- ordered Sn0.25Si0.75C in #215, aluminum dopant on a tin site (Al_{Sn}), 1/8 substitution: revPBE+D3(BJ) (remark: doubtful) total spin magnetic moment of the cell 0.991 μ_B
- ScAl2N3 in #164, oxygen dopant on a nitrogen site (O_{N}) (next to 1 Al and 4 Sc), 1/18 substitution: HSE03 (remark: doubtful) total spin magnetic moment of the cell 0.000 μ_B, maximum local spin moment 0.000 μ_B